Computed values

AgAsS2 in P21 was studied in DFT-r2SCAN, where its formation energy equals -0.1 eV atom⁻¹.
VCoS2 in Pnma was studied in DFT-r2SCAN, where its formation energy equals -0.8 eV atom⁻¹.
Within DFT-r2SCAN, GaCa3Ge2 in Pnma is found to have a formation energy of -0.7 eV atom⁻¹.
Within r2SCAN+rVV10, K2CuAs in Cmcm is found to have a formation energy of -0.4 eV atom⁻¹.